First-principles data

1. trigonal Li2BaCaP2 in P-3m1, no. 164, substitutional Rb on the Ba site, sublattice concentration 1/4: LDA (remark: doubtful: it includes the strain energy of another functional's geometry) energy of substitution 2.07 eV
2. rhombohedral Hg3ZnSTe3 in R3m, no. 160, substitutional In on the Zn site, sublattice concentration 1/4: r2SCAN energy of substitution 0.57 eV
3. rhombohedral ScIn2AlN4 in R3m, no. 160, substitutional Pb on the Al site, sublattice concentration 1/4: optB88-vdW (remark: doubtful: it includes the strain energy of another functional's geometry) energy of substitution 5.82 eV
4. In2Ga2Al3Sb7 in P1, Te substituting for Sb (site 3 of 7), 1 in 14: r2SCAN (remark: doubtful) energy of substitution 0.37 eV
5. γ-Na2MoO4, substitutional Cr on the Mo site, sublattice concentration 1/4: r²SCAN+rVV10 energy of substitution 0.92 eV
6. cinnabar (HgS), substitutional W on the Hg site, sublattice concentration 1/12: r²SCAN+rVV10 energy of substitution 1.84 eV
7. trigonal LuAuAl in P31m, no. 157, substitutional Y on the Lu site, sublattice concentration 1/9: BEEF-vdW (remark: doubtful: it includes the strain energy of another functional's geometry) energy of substitution -0.17 eV
8. monoclinic Ga8PAs6Sb in Pm, no. 6, substitutional Bi on the As site (site 6 of 6), sublattice concentration 1/12: HSE06 (remark: doubtful: it includes the strain energy of another functional's geometry) energy of substitution 1.24 eV